gaseous GeHBr2, name: dibromogermyl radical
functional: ωB97M-V without VV10//ωB97X-D3(BJ)
remark: not checked against measurements
mean electronic polarisability at zero frequency: 11.7 Å3